DFT results

We ran r2SCAN+rVV10 on triclinic Ag₄CuAl₂F₁₂ (space group P1̄) and found that its modulus of elasticity in shear is 21 GPa and its Young's modulus E is 58 GPa.
We ran r2SCAN on SrZr3C2N2 (space group R-3m) and found that its modulus of elasticity in shear is 141 GPa and its Young's modulus E is 340 GPa.
When K4BaY6S12 (space group C2/m) is calculated with r2SCAN+rVV10, the modulus of elasticity in shear is 28 GPa and the Young's modulus E is 69 GPa.
We ran PBEsol on cubic scandium monoxide (ScO) (space group Fm3̄m) and found that its modulus of elasticity in shear is 110 GPa and its Young's modulus E is 278 GPa.
When monoclinic ZnIn₂GeN₄ (space group Pc) is calculated with r2SCAN, the modulus of elasticity in shear is 74 GPa and the Young's modulus E is 193 GPa.
When orthorhombic MgCd₂O₃ (space group Cmc2₁) is calculated with r2SCAN, the modulus of elasticity in shear is 25 GPa and the Young's modulus E is 71 GPa.
When trigonal Bi₂SbSe₃ (space group P3̄m1) is calculated with r2SCAN+rVV10, the modulus of elasticity in shear is 20 GPa and the Young's modulus E is 51 GPa.
We ran r2SCAN on triclinic Ca₇Y₅Os₄O₂₄ (space group P1) and found that its modulus of elasticity in shear is 73 GPa and its Young's modulus E is 189 GPa.